First-principles data

crystal, symmetry, case, method, remark, result
monoclinic Lu2Ge2O7, "C2/m, no. 12", -, PBEsol, doubtful, directionally averaged hole effective mass (harmonic mean) 2.646 m0
trigonal Mg2Al2Se3Te2, "P-3m1, no. 164", "2D sheet, 1 layer", PBEsol+D3(BJ), -, directionally averaged hole effective mass (harmonic mean) 0.466 m0
BiSb5SeTe8, Cm, -, LDA, doubtful: the gap is so narrow that the bands may be inverted, directionally averaged hole effective mass (harmonic mean) 0.170 m0
tetragonal Tl2ZnSiTe4, "I-42m, no. 121", -, LDA, -, directionally averaged hole effective mass (harmonic mean) 0.540 m0
monoclinic Bi6Se2S4Te3, "Cm, no. 8", -, r2SCAN+D3(BJ), -, directionally averaged hole effective mass (harmonic mean) 0.787 m0; enthalpy of mixing ΔH_mix from the R-3m end members Bi2Se2Te and Bi2S2Te 0.588 meV/atom
tetragonal MgWO4, "I4_1/a, no. 88", -, HSE06, doubtful, directionally averaged hole effective mass (harmonic mean) 1.713 m0
NaAg2AsO4, I-42m, -, r2SCAN+D3(BJ)-ATM, doubtful, directionally averaged hole effective mass (harmonic mean) 3.381 m0
triclinic FrGaSSe, "P-1, no. 2", -, r2SCAN, -, directionally averaged hole effective mass (harmonic mean) 1.793 m0